* Pca2₁ HfO2 with 12.5% Sc on cation sites, compensated by vacancies on 3.12% of O sites, (111)-oriented film at +2% epitaxial strain, biaxial, one Hf28Sc4O62 special quasirandom structure, uniform switching in which polar layers become spacers and vice versa: LDA (remark: the same calculation in r2SCAN+rVV10 missed its lab check; real films switch at far lower fields) forward intrinsic coercive field (maximum-slope estimate from the switching path) 8.5 MV/cm, ideal coercive field from the steepest point of the switching energy profile, backward 7.4 MV/cm
* W-substituted α-Ga2O3 (R-3c) ([W] = 2.6×10²¹ cm⁻³, 6.25% of Ga sites), periodic dopants in charge state q = 0, undoped lattice parameters from r2SCAN, w/o SOC: TASK on r2SCAN geometries (remark: not checked against measurements; one dopant per cell can't show mixed charge states) number of free charge carriers in the host bands per impurity atom 0.00
* osmium monosilicide in Pm-3m, #221, free-standing [100] NW (diameter 0.94 nm), 16 atoms per unit cell, composition Os8Si8: PBEsol + non-self-consistent spin-orbit coupling on rescaled r2SCAN geometries (remark: functionals differ widely on its moments; its moments gain little, and may vanish with more k-points) electronic density of states at the Fermi energy, N(E_F) 0.763 states/(eV atom)
* gas-phase protolysis Ru(CH2CHCH2)2(cod) + HCl → Ru(CH2CHCH2)(cod)Cl + CH3CHCH2, cod: 1,5-cyclooctadiene: transition-state theory with Eckart tunneling on PBE0-D3(BJ)//ωB97X-D3(BJ) (remark: the same calculation in ωB97M-V missed its lab check on rates) log10 rate constant (cm3 molecule-1 s-1, 100 °C, high-P limit) -22.8, log10 rate constant (cm3 molecule-1 s-1, 200 °C, high-P limit) -20.6, log10 rate constant (cm3 molecule-1 s-1, 300 °C, high-P limit) -19.2, log10 rate constant (cm3 molecule-1 s-1, 400 °C, high-P limit) -18.2